[LAK] BaCd2P2 (space group P-3m1) (remark: doubtful: it includes the strain energy of another functional's geometry): ΔEf = -0.74 eV/atom